{"formula": "bridged organosilica glass (SiCOH) with 25% CH₂ and 75% O bridges (simulated as Si₃₂C₁₆O₄₈H₃₂)", "case": "reaction Si-C + HBr → Si-Br + H-C of one molecule with one Si-C bond, for one representative 1.85 Å Si–C bond, attacked Si coordinated by 2 O and 2 C, leaving C by 2 H and 2 Si, at 109°, 109° and 110° to the breaking bond", "xc": "rev-vdW-DF2 on r2SCAN+rVV10 geometries", "remark": "barely checked against measurements; the glass is a bond-switching model; probably about 0.2 eV too low, to judge by coupled cluster on molecules", "E_TS (vs. free gas + empty glass) [eV]": 1.47, "activation energy E_a from the lowest-energy pre-reaction state at the bond [eV]": 1.19}
{"formula": "clean InAs(001)-β2(2×4)", "case": "reaction Sb(CH3)3(g) → Sb(CH3)2* + CH3* (dissociative adsorption) at the two atoms of one dimer (bare As and bare As), dimer of the uppermost layer, lateral cell area of 2.96 nm²", "xc": "RPBE//r2SCAN+rVV10", "remark": "r2SCAN+rVV10 missed its lab check on barriers; a higher saddle may lie on the way; the saddle covers only part of the step", "transition-state energy relative to the separated reactants [eV]": 2.08}
{"formula": "Al₃O₃N in the amorphous state", "case": "reaction Al-O + H2 → Al-H + H-O of one molecule with one Al-O bond, at one 1.78 Å bond picked for a low product, with the attacked Al bonded to 4 O and 1 N, and the leaving O to 3 Al at angles of 131° and 134° to the bond", "xc": "rev-vdW-DF2 on r2SCAN+rVV10 geometries", "remark": "barely checked against measurements; a learned potential made the glass; other bonds change too; probably about 0.2 eV too low, to judge by coupled cluster on molecules; the search is unsure in glasses with a metal; the attacked bond doesn't fully break", "E_TS (vs. free gas + empty glass) [eV]": 1.89, "activation energy E_a from the lowest-energy pre-reaction state at the bond [eV]": 1.10}
{"formula": "normal-density amorphous SiO₂ generated by bond switching", "case": "reaction Si-O + HCl → Si-Cl + H-O of one molecule with one Si-O bond, single typical site: bond length 1.61 Å, Si under attack with 4 O neighbors, departing O with 2 Si neighbors and a bond angle of 146°", "xc": "PBE0-D3(BJ) on r2SCAN+rVV10 geometries", "remark": "barely checked against measurements; the glass is a bond-switching model; probably about 0.2 eV too low, to judge by coupled cluster on molecules; the attacked bond doesn't fully break", "E_TS (vs. free gas + empty glass) [eV]": 1.83, "activation energy E_a from the lowest-energy pre-reaction state at the bond [eV]": 1.10}
{"formula": "HfSiO₄ in the amorphous state", "case": "reaction Si-O + NH3 → Si-NH2 + H-O of one molecule with one Si-O bond, mean value for 3 representative bonds", "xc": "PBE0-D3(BJ) on r2SCAN+rVV10 geometries", "remark": "barely checked against measurements; a learned potential made the glass; probably about 0.2 eV too low, to judge by coupled cluster on molecules; the search is unsure in glasses with a metal; at some sites the attacked bond doesn't fully break; the search may have missed a lower form; at some sites a higher saddle may lie on the way", "E_TS (vs. free gas + empty glass) [eV]": 1.53}
{"formula": "GeSe₂ in the amorphous state", "case": "reaction Se-Se + HBr → Se-Br + H-Se of one molecule with one Se-Se bond, at one 2.41 Å bond picked for a low transition state, with the attacked Se bonded to 1 Ge and 1 Se, and the leaving Se to 1 Ge and 1 Se at an angle of 86° to the bond", "xc": "rev-vdW-DF2 on r2SCAN+rVV10 geometries", "remark": "barely checked against measurements; a learned potential made the glass; probably about 0.2 eV too low, to judge by coupled cluster on molecules", "E_TS (vs. free gas + empty glass) [eV]": 0.57, "activation energy E_a from the lowest-energy pre-reaction state at the bond [eV]": 0.90}
{"formula": "amorphous hydrogenated silicon-rich nitride (SiN:H) with 13 atomic percent hydrogen (simulation cell Si₅₂N₅₆H₁₆)", "case": "reaction Si-Si + NH3 → Si-NH2 + H-Si of one molecule with one Si-Si bond, minimum encountered when sampling such bonds", "xc": "PBE0-D3(BJ) on r2SCAN+rVV10 geometries", "remark": "barely checked against measurements; the glass is a bond-switching model; probably about 0.2 eV too low, to judge by coupled cluster on molecules; a higher saddle may lie on the way", "E_TS (vs. free gas + empty glass) [eV]": 0.35}
{"formula": "a-SiOCN containing 11 at.% H (Si₄₀O₄₀N₁₈C₁₀H₁₄ cell)", "case": "reaction Si-O + CH3OH → Si-OCH3 + H-O of one molecule with one Si-O bond, one bond chosen as representative, 1.62 Å long, coordination 2 O + 2 N at the attacked Si and 2 Si at the leaving O, angle at that O 130°", "xc": "rev-vdW-DF2 on r2SCAN+rVV10 geometries", "remark": "barely checked against measurements; the glass is a bond-switching model; probably about 0.2 eV too low, to judge by coupled cluster on molecules", "E_TS (vs. free gas + empty glass) [eV]": 2.45, "activation energy E_a from the lowest-energy pre-reaction state at the bond [eV]": 2.49}
{"formula": "Si₄O₅N₂ in the amorphous state", "case": "reaction Si-N + HCl → Si-Cl + H-N of one molecule with one Si-N bond, for one 1.84 Å bond chosen to give a low-energy product, with 3 O plus 1 N around the Si under attack and 3 Si around the leaving N, at 110° and 142° to the bond", "xc": "r2SCAN+rVV10", "remark": "barely checked against measurements; a learned potential made the glass; probably about 0.2 eV too low, to judge by coupled cluster on molecules", "E_TS (vs. free gas + empty glass) [eV]": 1.68, "activation energy E_a from the lowest-energy pre-reaction state at the bond [eV]": 0.09}
{"formula": "In₂O₃ in the amorphous state", "case": "reaction In-O + NH3 → In-NH2 + H-O of one molecule with one In-O bond, at one representative 2.15 Å In–O bond, attacked In coordinated by 5 O, leaving O by 4 In at 99°, 102° and 107° to that bond", "xc": "PBE0-D3(BJ) on r2SCAN+rVV10 geometries", "remark": "barely checked against measurements; a learned potential made the glass; other bonds change too; probably about 0.2 eV too low, to judge by coupled cluster on molecules; the search is unsure in glasses with a metal; the attacked bond doesn't fully break", "E_TS (vs. free gas + empty glass) [eV]": 2.08}
{"formula": "amorphous SiO_x (x = 1.5) in a supercell of composition Si₄₄O₆₆", "case": "reaction Si-Si + HCl → Si-Cl + H-Si of one molecule with one Si-Si bond, at a 2.37 Å bond chosen as representative, where the Si under attack is bound to 3 O and 1 Si and the departing Si to 2 O and 2 Si, the latter's back bonds at 99°, 109° and 117° to the bond", "xc": "r2SCAN+rVV10", "remark": "barely checked against measurements; the glass is a bond-switching model; other bonds change too; probably about 0.2 eV too low, to judge by coupled cluster on molecules", "E_TS (vs. free gas + empty glass) [eV]": 1.87, "activation energy E_a from the lowest-energy pre-reaction state at the bond [eV]": 1.07}
{"formula": "β-Si3N4(0001) with 6.0 NH2 and 6.0 NH per nm²", "case": "etch step (*N)2(*NH)Si(CF3) + HCl(g) → (*N)2(*NH)SiCl + CHF3(g) (HCl replacing CF3), 1.50 nm² cell", "xc": "HSE06-D3(BJ)//r2SCAN+rVV10 with a CCSD(T) cluster correction", "remark": "r2SCAN+rVV10 missed its lab check on barriers; a higher saddle may lie on the way", "transition-state energy relative to the separated reactants [eV]": 2.39, "reverse barrier from the adsorbed products [eV]": 4.03}
{"formula": "amorphous SiO_x (x = 1.75) in a supercell of composition Si₄₀O₇₀", "case": "reaction Si-O + HCl → Si-Cl + H-O of one molecule with one Si-O bond, mean value for 3 representative bonds", "xc": "r2SCAN+rVV10", "remark": "barely checked against measurements; the glass is a bond-switching model; probably about 0.2 eV too low, to judge by coupled cluster on molecules", "E_TS (vs. free gas + empty glass) [eV]": 1.72, "activation energy E_a from the lowest-energy pre-reaction state at the bond [eV]": 1.60}
{"formula": "GeS₂ in the amorphous state", "case": "reaction S-S + HBr → S-Br + H-S of one molecule with one S-S bond, at one 2.06 Å bond picked as typical, with the attacked S bonded to 2 S, and the leaving S to 1 S and 1 Ge at an angle of 96° to the bond", "xc": "r2SCAN on r2SCAN+rVV10 geometries", "remark": "barely checked against measurements; a learned potential made the glass; probably about 0.2 eV too low, to judge by coupled cluster on molecules", "E_TS (vs. free gas + empty glass) [eV]": 1.70, "activation energy E_a from the lowest-energy pre-reaction state at the bond [eV]": 1.49}
{"formula": "Al₂SiO₅ in the amorphous state", "case": "reaction Si-O + HCl → Si-Cl + H-O of one molecule with one Si-O bond, mean value for 2 representative bonds", "xc": "r2SCAN on r2SCAN+rVV10 geometries", "remark": "barely checked against measurements; a learned potential made the glass; probably about 0.2 eV too low, to judge by coupled cluster on molecules; the search is unsure in glasses with a metal; many such bonds gave no path; the molecule may have easier ways to react; at some sites it includes a lasting rearrangement of the glass", "E_TS (vs. free gas + empty glass) [eV]": 2.42}
{"formula": "amorphous SnO2", "case": "reaction Sn-O + CH3OH → Sn-OCH3 + H-O of one molecule with one Sn-O bond, lowest found in a search over such bonds", "xc": "r2SCAN+rVV10", "remark": "barely checked against measurements; a learned potential made the glass; probably about 0.2 eV too low, to judge by coupled cluster on molecules; the search is unsure in glasses with a metal; the molecule may have easier ways to react; the attacked bond doesn't fully break", "E_TS (vs. free gas + empty glass) [eV]": 1.08}
{"formula": "ZrSiO₄ in the amorphous state", "case": "reaction Si-O + H2 → Si-H + H-O of one molecule with one Si-O bond, one site chosen for a low-lying TS, bond length 1.61 Å, attacked Si neighbors: 4 O, leaving O neighbors: 1 Si + 1 Zr, Si–O–Zr angle: 126°", "xc": "PBE0-D3(BJ) on r2SCAN+rVV10 geometries", "remark": "barely checked against measurements; a learned potential made the glass; other bonds change too; probably about 0.2 eV too low, to judge by coupled cluster on molecules; the search is unsure in glasses with a metal; the attacked bond doesn't fully break", "E_TS (vs. free gas + empty glass) [eV]": 1.28, "activation energy E_a from the lowest-energy pre-reaction state at the bond [eV]": 1.35}
{"formula": "Zn₂SiO₄ in the amorphous state", "case": "reaction Zn-O + HF → Zn-F + H-O of one molecule with one Zn-O bond, at one representative 1.95 Å Zn–O bond, attacked Zn coordinated by 4 O, leaving O by 1 Si and 2 Zn at 109° and 135° to that bond", "xc": "r2SCAN+rVV10", "remark": "barely checked against measurements; a learned potential made the glass; other bonds change too; probably about 0.2 eV too low, to judge by coupled cluster on molecules; the search is unsure in glasses with a metal; the attacked bond doesn't fully break; a higher saddle may lie on the way", "E_TS (vs. free gas + empty glass) [eV]": 0.56}
{"formula": "CaMgSi₂O₆ in the amorphous state", "case": "reaction Mg-O + NH3 → Mg-NH2 + H-O of one molecule with one Mg-O bond, at one 2.01 Å bond picked for a low transition state, with the attacked Mg bonded to 4 O, and the leaving O to 1 Si, 2 Mg and 1 Ca at angles of 87°, 113° and 126° to the bond", "xc": "PBE0-D3(BJ) on r2SCAN+rVV10 geometries", "remark": "barely checked against measurements; a learned potential made the glass; other bonds change too; probably about 0.2 eV too low, to judge by coupled cluster on molecules; the search is unsure in glasses with a metal", "E_TS (vs. free gas + empty glass) [eV]": 0.83, "activation energy E_a from the lowest-energy pre-reaction state at the bond [eV]": 1.29}
{"formula": "La₂Hf₂O₇ in the amorphous state", "case": "reaction Hf-O + NH3 → Hf-NH2 + H-O of one molecule with one Hf-O bond, at one typical bond", "xc": "r2SCAN on r2SCAN+rVV10 geometries", "remark": "barely checked against measurements; a learned potential made the glass; probably about 0.2 eV too low, to judge by coupled cluster on molecules; the search is unsure in glasses with a metal; the attacked bond doesn't fully break", "E_TS (vs. free gas + empty glass) [eV]": 2.53}
{"formula": "organosilica glass (SiCOH) with equimolar CH3 and Si (model composition Si₂₂C₂₂O₃₃H₆₆)", "case": "reaction Si-O + H2S → Si-SH + H-O of one molecule with one Si-O bond, minimum encountered when sampling such bonds", "xc": "r2SCAN+rVV10", "remark": "barely checked against measurements; the glass is a bond-switching model; probably about 0.2 eV too low, to judge by coupled cluster on molecules", "E_TS (vs. free gas + empty glass) [eV]": 1.32}
{"formula": "Cl-terminated Si(111) with one Cl per top-layer Si atom", "case": "etch step (*Si)3SiCl + Br(g) → (*Si)2SiBrCl + *Si• (Br• breaking the Si-Si back bond), simulation cell with a 1.15 nm² cross-section parallel to the surface", "xc": "RPBE//r2SCAN+rVV10", "remark": "r2SCAN+rVV10 missed its lab check on barriers; semilocal DFT tends to lower or remove radicals' barriers; without the halogen atom's spin-orbit coupling", "transition-state energy relative to the separated reactants [eV]": 1.43}
{"formula": "BPSG oxide with atomic ratios B/Si = 3/14 and P/Si = 2/14 (simulation cell Si₂₈B₆P₄O₇₅)", "case": "reaction Si-O + CH3OH → Si-OCH3 + H-O of one molecule with one Si-O bond, minimum encountered when sampling such bonds", "xc": "rev-vdW-DF2 on r2SCAN+rVV10 geometries", "remark": "barely checked against measurements; the glass is a bond-switching model; probably about 0.2 eV too low, to judge by coupled cluster on molecules; includes a lasting rearrangement of the glass; a higher saddle may lie on the way", "E_TS (vs. free gas + empty glass) [eV]": 0.06}
{"formula": "amorphous SiO2 with one OH group to six Si (modelled as Si36O75H6)", "case": "reaction Si-O + CH3OH → Si-OCH3 + H-O of one molecule with one Si-O bond, at one 1.61 Å bond picked for a low product, with the attacked Si bonded to 4 O, and the leaving O to 2 Si at an angle of 141° to the bond", "xc": "rev-vdW-DF2 on r2SCAN+rVV10 geometries", "remark": "barely checked against measurements; the glass is a bond-switching model; probably about 0.2 eV too low, to judge by coupled cluster on molecules", "E_TS (vs. free gas + empty glass) [eV]": 0.46, "activation energy E_a from the lowest-energy pre-reaction state at the bond [eV]": 0.74}
{"formula": "H-terminated Ge(111) with one H per top-layer Ge atom", "case": "etch step (*Ge)SiI3 + I(g) → *Ge• + SiI4(g) (I• breaking the last Si-Ge back bond, from the Si side), simulation cell with a 1.25 nm² cross-section parallel to the surface", "xc": "HSE06-D3(BJ)//r2SCAN+rVV10", "remark": "this method missed its lab check on barriers; a barrierless path may exist; its electronic state is in doubt; semilocal DFT tends to lower or remove radicals' barriers; without the halogen atom's spin-orbit coupling", "transition-state energy relative to the separated reactants [eV]": 0.28}
{"formula": "TeO₂ in the amorphous state", "case": "reaction Te-O + NH3 → Te-NH2 + H-O of one molecule with one Te-O bond, single typical site: bond length 2.03 Å, Te under attack with 4 O neighbors, departing O with 2 Te neighbors and a bond angle of 123°", "xc": "r2SCAN on r2SCAN+rVV10 geometries", "remark": "barely checked against measurements; a learned potential made the glass; probably about 0.2 eV too low, to judge by coupled cluster on molecules; the attacked bond doesn't fully break", "E_TS (vs. free gas + empty glass) [eV]": 2.49}
{"formula": "hydroxylated (0001) surface of α-Al₂O₃ with a bridging OH density of 15.3 nm⁻²", "case": "reaction O-AlMeCl* + O3 → O-AlCl(OOOMe)* (oxidant's insertion; following O-H* + AlMe2Cl → O-AlMeCl* + CH4; the grafted Al is bonded to one O and two OH of the surface), cell cross-section 1.37 nm² parallel to the surface", "xc": "r2SCAN+rVV10", "remark": "not checked against measurements; a barrierless path may exist; a higher saddle may lie on the way; one determinant describes ozone poorly; the saddle covers only a later part of the step", "transition-state energy relative to the separated reactants [eV]": -1.64}
{"formula": "As₂Se₃ in the amorphous state", "case": "reaction As-As + H2 → As-H + H-As of one molecule with one As-As bond, at one 2.51 Å bond picked for a low transition state and as typical, with the attacked As bonded to 1 Se and 2 As, and the leaving As to 2 Se and 1 As at angles of 89° and 107° to the bond", "xc": "rev-vdW-DF2 on r2SCAN+rVV10 geometries", "remark": "barely checked against measurements; a learned potential made the glass; other bonds change too; probably about 0.2 eV too low, to judge by coupled cluster on molecules", "E_TS (vs. free gas + empty glass) [eV]": 1.80, "activation energy E_a from the lowest-energy pre-reaction state at the bond [eV]": 1.70}
{"formula": "SrTiO₃ in the amorphous state", "case": "reaction Sr-O + NH3 → Sr-NH2 + H-O of one molecule with one Sr-O bond, at one 2.5 Å bond picked as typical, with the attacked Sr bonded to 8 O, and the leaving O to 1 Ti and 4 Sr at angles of 87°, 95°, 104° and 105° to the bond", "xc": "PBE0-D3(BJ) on r2SCAN+rVV10 geometries", "remark": "barely checked against measurements; a learned potential made the glass; other bonds change too; probably about 0.2 eV too low, to judge by coupled cluster on molecules; the search is unsure in glasses with a metal; the attacked bond doesn't fully break", "E_TS (vs. free gas + empty glass) [eV]": 1.74}
{"formula": "a-SiBCN containing 8 at.% H (Si₂₈B₂₄N₅₄C₈H₁₀ cell)", "case": "reaction B-C + CH3OH → B-OCH3 + H-C of one molecule with one B-C bond, mean value for 3 representative bonds", "xc": "rev-vdW-DF2 on r2SCAN+rVV10 geometries", "remark": "barely checked against measurements; the glass is a bond-switching model; this glass's gap and easiest reactions may be those of defects; probably about 0.2 eV too low, to judge by coupled cluster on molecules; many such bonds gave no path", "E_TS (vs. free gas + empty glass) [eV]": 1.88}
{"formula": "amorphous hydrogenated carbon (a-C:H) containing 36 at.% hydrogen (C₉₆H₅₄ model)", "case": "reaction C=C + HBr → C(Br)-CH of one molecule with one C=C bond, minimum encountered when sampling such bonds", "xc": "rev-vdW-DF2 on r2SCAN+rVV10 geometries", "remark": "barely checked against measurements; the glass is a bond-switching model; probably about 0.2 eV too low, to judge by coupled cluster on molecules", "E_TS (vs. free gas + empty glass) [eV]": 0.44}
{"formula": "Hf₂Si₂O₅N₂ in the amorphous state", "case": "reaction Si-N + H2 → Si-H + H-N of one molecule with one Si-N bond, one representative scissile bond of 1.69 Å making angles of 120° and 151° at N, first shells: 2 O and 2 N around the attacked Si, 3 Si around the leaving N", "xc": "r2SCAN on r2SCAN+rVV10 geometries", "remark": "barely checked against measurements; a learned potential made the glass; other bonds change too; probably about 0.2 eV too low, to judge by coupled cluster on molecules; the search is unsure in glasses with a metal; the attacked bond doesn't fully break", "E_TS (vs. free gas + empty glass) [eV]": 2.77, "activation energy E_a from the lowest-energy pre-reaction state at the bond [eV]": 2.94}